First-principles data

With r2SCAN, we obtain for Ta3Ni4Si4 (Immm, No. 71) an enthalpy of formation of -0.60 eV atom⁻¹.